We ran r²SCAN on Sr2Ni2CP2 (space group C2/m, monoclinic) and found that its mean first-shell distance at the Ni site is 1.760 Å.